First-principles data

Q: What does r2SCAN+rVV10 give for Ni_5 on NH-terminated TiN(111), NH filling every site of the next N layer (remark: an idealized termination; this method missed its lab check; reactions weren't searched for, so a lower one may exist)?
A: The energy of the configuration with broken surface bonds relative to the lowest-energy intact one is -1.75 eV.